Simulation summary

With transition-state theory on r2SCAN+rVV10, we obtain for the reaction Al-O-H* + TiCl4 → Al-O-TiCl3* + HCl (next cycle's ligand exchange; following O-H* + AlMe3 → O-AlMe2* + CH4 and then O-AlMe2* + H2O → O-AlMe(OH)* + CH4 and then O-AlMe(OH)* + H2O → O-Al(OH)2* + CH4; the grafted Al is bonded to one O and one OH of the surface) on SiO₂(101) (α-cristobalite, 4.9 single silanols/nm²) (periodic cell with a 1.63 nm² cross section) (remark: this method missed its lab check on barriers; the starting surface has a lower form) a log10 of the barrier-crossing rate in s⁻¹ per vacant site from the gas phase at 400 °C and 1 Torr of 4.4, a log10 surface reaction rate constant (s⁻¹, from the adsorbed state, 100 °C) of 5.1, a log10 surface reaction rate constant (s⁻¹, from the adsorbed state, 200 °C) of 6.9, a log10 surface reaction rate constant (s⁻¹, from the adsorbed state, 300 °C) of 8.0 and a log10 surface reaction rate constant (s⁻¹, from the adsorbed state, 400 °C) of 8.8.
Calculations on the reaction H(g) + SiH2Cl* → SiH2* + HCl(g) (abstraction by a radical) at a surface Si atom on otherwise H-covered 4H-SiC(0001) (Si-H at a neighbouring site, 0.98 nm² periodic surface cell) with transition-state theory on HSE06-D3(BJ)//r2SCAN+rVV10 (remark: r2SCAN+rVV10 missed its lab check on barriers) yield a log10 r (r in s⁻¹ per free site), from the gas phase at 1 Torr and 1100 °C of 4.0, a log10 r (r in s⁻¹ per free site), from the gas phase at 1 Torr and 1350 °C of 4.3 and a log10 r (r in s⁻¹ per free site), from the gas phase at 1 Torr and 1600 °C of 4.5.
With transition-state theory on r2SCAN+rVV10, we obtain for the etch step (*NH)(*O)Si(OH)2 + H2O(g) → (*O)Si(OH)3 + *NH2 (H2O breaking the Si-N back bond; once the site has reacted with 1 H2O) on NH₂/OH/NH-terminated a-Si₂N₂O (1.7, 3.4 and 3.4 groups/nm², respectively) (Si center with bond distances of 1.62, 1.63 and 1.66 Å to O and 1.71 Å to N before reaction, 1.71 Å bond cleaved, 1.18 nm² simulation cell) (remark: this method missed its lab check on barriers; its edge-sharing tetrahedra may be unusually reactive; one patch of a glass that a learned potential made; one site of one small amorphous model; the surface is metastable, as it has a lower form) a log₁₀ of the barrier-crossing rate (s⁻¹ per free site) from the gas phase at 250 °C and 1 Torr of -10.9, a log₁₀ of the barrier-crossing rate (s⁻¹ per free site) from the gas phase at 600 °C and 1 Torr of -5.7, a log10 of the elementary-step rate constant in s⁻¹ from the adsorbed state at T = 25 °C of -21.8, a log10 of the elementary-step rate constant in s⁻¹ from the adsorbed state at T = 250 °C of -7.2 and a log10 of the elementary-step rate constant in s⁻¹ from the adsorbed state at T = 600 °C of 0.5.
Calculations on the reaction NH3 → NH2* + H* (dissociative adsorption) on uncovered GaAs(110) surface (1.35 nm² slab cell) with transition-state theory on HSE06-D3(BJ)//r2SCAN+rVV10 (remark: r2SCAN+rVV10 missed its lab check on barriers) yield a log10 r (r in s⁻¹ per free site), from the gas phase at 1 Torr and 400 °C of -2.9, a log10 k_ads→TS (k in s⁻¹) at 100 °C of -13.6, a log10 k_ads→TS (k in s⁻¹) at 200 °C of -7.9, a log10 k_ads→TS (k in s⁻¹) at 300 °C of -4.2 and a log10 k_ads→TS (k in s⁻¹) at 400 °C of -1.6.
Calculations on the reaction AsH3(g) + CH3* → AsH2* + CH4(g) (exchange with a surface group; the molecule's H atom bonds to the surface group's C atom, and the rest of the molecule stays on the surface) at a surface In atom on InP (110) surface, otherwise clean (P-H at a neighbouring site, 1.47 nm² periodic surface cell) with transition-state theory on rev-vdW-DF2//r2SCAN+rVV10 (remark: not checked against measurements) yield a log10 r (r in s⁻¹ per free site), from the gas phase at 1 Torr and 400 °C of -0.8, a log10 r (r in s⁻¹ per free site), from the gas phase at 1 Torr and 550 °C of -0.3, a log10 r (r in s⁻¹ per free site), from the gas phase at 1 Torr and 700 °C of 0.1, a log10 k_ads→TS (k in s⁻¹) at 400 °C of 5.6, a log10 k_ads→TS (k in s⁻¹) at 550 °C of 6.7 and a log10 k_ads→TS (k in s⁻¹) at 700 °C of 7.5.
Calculations on the etch step (*Si)3Si(OH) + HCl(g) → (*Si)2SiCl(OH) + *SiH (HCl breaking the Si-Si back bond) on Si(111), with one OH on each top Si atom (1.15 nm² cell) with transition-state theory on RPBE//r2SCAN+rVV10 (remark: r2SCAN+rVV10 missed its lab check on barriers; a higher saddle may lie on the way; a lower path may exist; the saddle covers only a later part of the step) yield a log₁₀ of the barrier-crossing rate (s⁻¹ per free site) from the gas phase at 25 °C and 1 Torr of -23.7, a log₁₀ of the barrier-crossing rate (s⁻¹ per free site) from the gas phase at 250 °C and 1 Torr of -12.5 and a log₁₀ of the barrier-crossing rate (s⁻¹ per free site) from the gas phase at 600 °C and 1 Torr of -6.4.
Calculations on the reaction MeOH → OMe* + H* (dissociative adsorption) on clean Ge(100)-p(2×2) with buckled dimers (1.28 nm² slab cell) with transition-state theory on r2SCAN+rVV10 (remark: this method missed its lab check on barriers) yield a log10 r (r in s⁻¹ per free site), from the gas phase at 1 Torr and 100 °C of 2.8, a log10 r (r in s⁻¹ per free site), from the gas phase at 1 Torr and 200 °C of 2.4, a log10 r (r in s⁻¹ per free site), from the gas phase at 1 Torr and 300 °C of 2.1, a log10 r (r in s⁻¹ per free site), from the gas phase at 1 Torr and 400 °C of 2.0, a log10 k_ads→TS (k in s⁻¹) at 100 °C of 3.4 and a log10 k_ads→TS (k in s⁻¹) at 200 °C of 5.3.
Calculations on the reaction O-AlEt2* + H2O2 → O-AlEt(OEt)* + H2O (oxidant's insertion; following O-H* + AlEt3 → O-AlEt2* + C2H6; the grafted Al is bonded to one O and one OH of the surface) on hydroxylated α-Al₂O₃ substrate, (0001) face, bridging OH site density 15.3 nm⁻² (1.37 nm² slab cell) with transition-state theory on rev-vdW-DF2//r2SCAN+rVV10 (remark: not checked against measurements) yield a log10 r (r in s⁻¹ per free site), from the gas phase at 1 Torr and 400 °C of 4.6, a log10 k_ads→TS (k in s⁻¹) at 100 °C of 8.2, a log10 k_ads→TS (k in s⁻¹) at 200 °C of 9.1, a log10 k_ads→TS (k in s⁻¹) at 300 °C of 9.6 and a log10 k_ads→TS (k in s⁻¹) at 400 °C of 10.0.
Calculations on the reaction O-H* + Si2Cl6 → O-Si(SiCl3)Cl2* + HCl (first ligand exchange; SiCl3 = trichlorosilyl) on Si₀.₅Ge₀.₅(100) with dimer Si sites terminated by OH and dimer Ge sites by H, in a side-to-side alternating pattern along the row (1.22 nm² slab cell) with transition-state theory on rev-vdW-DF2//r2SCAN+rVV10 (remark: r2SCAN+rVV10 missed its lab check on barriers; one random arrangement of the alloy) yield a log10 r (r in s⁻¹ per free site), from the gas phase at 1 Torr and 100 °C of -1.9, a log10 r (r in s⁻¹ per free site), from the gas phase at 1 Torr and 200 °C of -1.7, a log10 r (r in s⁻¹ per free site), from the gas phase at 1 Torr and 300 °C of -1.5, a log10 r (r in s⁻¹ per free site), from the gas phase at 1 Torr and 400 °C of -1.4, a log10 k_ads→TS (k in s⁻¹) at 100 °C of 5.2 and a log10 k_ads→TS (k in s⁻¹) at 200 °C of 6.6.
With transition-state theory on HSE06-D3(BJ)//r2SCAN+rVV10, we obtain for the etch step (*N)SiF3 + H2O(g) → *NH + SiF3(OH)(g) (H2O breaking the last Si-N back bond; once the site has reacted with 2 HF) on amorphous Si₃N₄ surface terminated with 4.3 NH₂ and 4.3 NH per nm² (Si center with bond distances of 1.58, 1.58 and 1.58 Å to F and 1.67 Å to N before reaction, 1.67 Å bond cleaved, 1.16 nm² simulation cell) (remark: r2SCAN+rVV10 missed its lab check on barriers; a lower path may exist; its edge-sharing tetrahedra may be unusually reactive; one patch of a glass that a learned potential made; one site of one small amorphous model; the surface is metastable, as it has a lower form) a log₁₀ of the barrier-crossing rate (s⁻¹ per free site) from the gas phase at 25 °C and 1 Torr of -14.0, a log₁₀ of the barrier-crossing rate (s⁻¹ per free site) from the gas phase at 250 °C and 1 Torr of -7.3, a log₁₀ of the barrier-crossing rate (s⁻¹ per free site) from the gas phase at 600 °C and 1 Torr of -3.6, a log10 of the elementary-step rate constant in s⁻¹ from the adsorbed state at T = 25 °C of -9.8, a log10 of the elementary-step rate constant in s⁻¹ from the adsorbed state at T = 250 °C of -0.7 and a log10 of the elementary-step rate constant in s⁻¹ from the adsorbed state at T = 600 °C of 4.2.
With transition-state theory on r2SCAN+rVV10, we obtain for the reaction Ga(CH3)3(g) + H* → Ga(CH3)2* + CH4(g) (exchange with a surface group; the molecule's C atom bonds to the surface group's H atom, and the rest of the molecule stays on the surface) at a surface In atom on H-covered InN(0001) (H on three top atoms in four, 1.30 nm² cell) (remark: not checked against measurements; the barrier may be largely the molecule's release from another site) a log10 r (r in s⁻¹ per free site), from the gas phase at 1 Torr and 400 °C of -2.1, a log10 r (r in s⁻¹ per free site), from the gas phase at 1 Torr and 550 °C of -1.7, a log10 r (r in s⁻¹ per free site), from the gas phase at 1 Torr and 700 °C of -1.5, a log10 k_ads→TS (k in s⁻¹) at 400 °C of 2.9, a log10 k_ads→TS (k in s⁻¹) at 550 °C of 4.5 and a log10 k_ads→TS (k in s⁻¹) at 700 °C of 5.7.
Calculations on the reaction C2H4(g) → C2H4* (addition to dangling bonds; one C atom bonds to each site) at the two atoms of one dimer (bare C and bare C) on otherwise H-terminated diamond(001)-(2×1) surface (1.01 nm² slab cell) with transition-state theory on ωB97M-V//r2SCAN+rVV10 (remark: r2SCAN+rVV10 missed its lab check on barriers) yield a log10 r (r in s⁻¹ per free site), from the gas phase at 1 Torr and 700 °C of -6.6, a log10 r (r in s⁻¹ per free site), from the gas phase at 1 Torr and 900 °C of -5.1 and a log10 r (r in s⁻¹ per free site), from the gas phase at 1 Torr and 1100 °C of -4.0.
Calculations on the reaction O-H* + Ge2H6 → O-GeH3* + GeH4 (first ligand exchange; GeH3 = germyl) on hydroxylated m-HfO₂(-111) slab carrying 2.3 terminal OH and 2.3 bridging OH groups per square nanometre (periodic cell with a 1.31 nm² cross section) with transition-state theory on r2SCAN+rVV10 (remark: this method missed its lab check on barriers) yield a log10 of the barrier-crossing rate in s⁻¹ per vacant site from the gas phase at 100 °C and 1 Torr of -6.0, a log10 of the barrier-crossing rate in s⁻¹ per vacant site from the gas phase at 200 °C and 1 Torr of -4.6, a log10 of the barrier-crossing rate in s⁻¹ per vacant site from the gas phase at 300 °C and 1 Torr of -3.7, a log10 of the barrier-crossing rate in s⁻¹ per vacant site from the gas phase at 400 °C and 1 Torr of -3.1, a log10 surface reaction rate constant (s⁻¹, from the adsorbed state, 100 °C) of -3.3 and a log10 surface reaction rate constant (s⁻¹, from the adsorbed state, 200 °C) of -0.1.